- Cu on Ga's site near the interface of amorphous SiO2 on amorphous InGaZnO4, 2.8 Å into the amorphous InGaZnO4 from interface 1: TASK (remark: one site in one model; shallow levels aren't counted; includes a wider rearrangement of the stack) stable charge state at the VBM of amorphous InGaZnO<sub>4</sub> 2 e, stable charge state at the CBM of amorphous InGaZnO<sub>4</sub> -2 e